Simulation summary

SevenNet-l3i5 (machine-learned potential) run on K2AuI (space group Fm-3m) finished: lowest q = 0 optical phonon frequency ν_opt (minus sign if imaginary) = 37.90 cm⁻¹